Sn substituting for Hf (next to 6 N) in Hf4CN3 [Pm-3m] (1 in 16) was studied in r²SCAN (remark: doubtful), where its ΔE_sub equals 6.79 eV.
The (100) surface of GeSiO4 [Cmmm] (12.3 Å film) was studied in HSE03, where its electron affinity χ equals 5.19 eV.
the fcc nickel(110) surface (d_slab = 3.7 Å) was studied in GGA-PBE, where its surface formation energy equals 2.23 J/m^2. When Ni (Fm-3m) is measured, the mean surface energy is 1.82 J/m².
Within HSE06@PBE, the 2H-silicon carbide(10-10) surface (13.3 Å thick hydrogen-passivated film) is found to have a computed band gap of 3.58 eV. When bulk SiC (2H, P63mc) is measured, the band gap is 3.3 eV (indirect).
Within GGA-PBE, Sc2AsPO8 [I-4m2, tetragonal] (remark: doubtful) is found to have a directionally averaged hole effective mass (harmonic mean) of 3.574 mₑ.
Within MACE-MPA-0 (machine-learned potential), the Ru3Pt(100) surface [Imm2, orthorhombic] (d_slab = 5.4 Å) is found to have a surface formation energy of 2.74 J/m^2.
the zinc-blende cadmium telluride(110) surface (d_slab = 4.6 Å) was studied in GGA-PBEsol, where its electron affinity χ equals 3.41 eV. In the lab, CdTe (zinc blende, F-43m) shows an electron affinity of 4.3 eV.
In3GaSbN3 [Pm, monoclinic] was studied in GGA-PBEsol, where its ΔEf equals 0.08 eV per atom.
Within SevenNet-l3i5+D3(BJ) (machine-learned potential), a neutral Te-on-Se antisite in Zn2SeTe [R3m] (28-atom cell, from the pure elements) is found to have a formation energy of 0.45 eV.
An ultrathin sheet of BiSbTe3 [P2/m, monoclinic] (1-layer-thick film) was studied in PBE+D3(BJ), where its average distance from each atom to its closest neighbor equals 3.032 angstrom, its thickness t measured between outermost atomic centres equals 7.529 angstrom, its unit cell dimension a equals 4.282 angstrom and its unit-cell edge length b equals 7.437 angstrom.
1T-hafnium disulfide was studied in PBE+D3(BJ), where its mean atomic volume equals 21.6 Å³ per atom.
the manganese bismuth(10-10) surface [P63/mmc, hexagonal] (d_slab = 11.2 Å) was studied in GGA-PBE, where its average distance from each atom to its closest neighbor equals 2.824 angstrom, its slab thickness between the outermost nuclei equals 9.944 angstrom and its shortest interatomic distance equals 2.762 angstrom.
the GeSc2Se2Te2(100) surface [Imm2, orthorhombic] (d_slab = 8.5 Å) was studied in PW91 (remark: doubtful: it includes the strain energy of another functional's geometry), where its surface formation energy equals 0.21 J/m^2.
the FeNiGe2(010) surface [Pmn21, orthorhombic] (d_slab = 16.4 Å) was studied in GGA-PBEsol (remark: doubtful), where its average distance from each atom to its closest neighbor equals 2.330 angstrom, its slab thickness between the outermost nuclei equals 15.68 angstrom and its shortest interatomic distance equals 2.308 angstrom.
Within GGA-PBEsol, the α-titanium(0001) surface (d_slab = 9.2 Å) is found to have a surface formation energy of 2.15 J/m^2. When Ti (P63/mmc) is measured, the mean surface energy is 1.7 J/m².
An ultrathin sheet of In2Al2Se3Te3 was studied in HSEsol (remark: doubtful), where its electron affinity χ equals 5.17 eV.
Within GGA-PBE, the NbPdSi(001) surface [Pnma, orthorhombic] (d_slab = 11.2 Å) is found to have a surface formation energy of 2.19 J/m^2.
Within GGA-PBEsol, a neutral In-site vacancy in In4Sb3P [P-43m, cubic] (32-atom cell, chemical potentials of the pure elements) (remark: doubtful) is found to have a formation energy of 1.92 eV.
An ultrathin sheet of WMoO4 [Cm, monoclinic] (2-layer) was studied in PBE+D3(BJ), where its electron affinity χ equals 5.35 eV.
Within PBE+D3, the zinc-blende aluminum arsenide(110) surface [F-43m, cubic] (d_slab = 14.1 Å) is found to have an ionization energy of 5.32 eV. Experimentally, AlAs (F-43m) has an ionisation energy of 6 eV.
Within optB88-vdW, a neutral S-on-W antisite (site 2 of 2) in TaW2MoS8 [P3m1, trigonal] (supercell size: 36 atoms) is found to have a mean density of states in a window of roughly ±0.4 eV centred on EF of 0.239 states/eV per atom.
Within GGA-PBE, WSn2 [P6222, hexagonal] is found to have a unit cell dimension a of 5.246 angstrom and a cell parameter along the c axis of 7.525 angstrom.
the GaAlNAs(11-20) surface [P3m1, trigonal] (d_slab = 3.6 Å) was studied in GGA-PBE, where its electron affinity χ equals 3.30 eV.
the Pb4SnSe4Te(11-20) surface [R3m, rhombohedral] (d_slab = 6.5 Å) was studied in GGA-PBEsol, where its average distance from each atom to its closest neighbor equals 2.772 angstrom, its slab thickness between the outermost nuclei equals 4.445 angstrom and its shortest interatomic distance equals 2.554 angstrom.
Within BLYP, the (10-10) surface of SnSiGe2 [P63mc] (10.7 Å film, hydrogen-capped) is found to have an electron affinity χ of 3.63 eV.
Within LAK, a neutral Sn vacancy in BaSn3 [P63/mmc] (24-atom cell, Sn-rich) (remark: doubtful: it includes the strain energy of another functional's geometry) is found to have a formation energy of -0.27 eV.
Within r²SCAN, a neutral C vacancy in CaCN2 [R-3m] (52-atom cell) is found to have a computed largest gap near EF of 2.030 eV and a computed HOMO-LUMO energy gap ΔEHL of 1.742 eV.
Sr4H4Br3Cl [I4mm] was studied in GGA-PBE, where its K0 equals 31 GPa.
Within LDA, the (110) surface of Li2AuGa [F-43m] (6.5 Å film) (remark: doubtful: it includes the strain energy of another functional's geometry) is found to have a surface formation energy of 1.02 J/m^2.
Within LDA (VWN), NiRuAl2 [P4/mmm, tetragonal] is found to have a mean density of states in a window of roughly ±0.4 eV centred on EF of 0.272 states/eV per atom.
Within PET-OMat-S (machine-learned potential), Mo substituting for Al in B2 cobalt aluminide [Pm-3m, cubic] (1/16 substitution) is found to have a ΔE_sub of 1.90 eV.
Within PBE+D3, a neutral Na-site vacancy in sodium hydride [I4/mmm, tetragonal] (biaxially strained by +0.5% in the (001) plane, cell of 32 atoms) is found to have a total spin moment per cell of 0.992 μB and a max. atomic spin moment ms of 0.037 μB.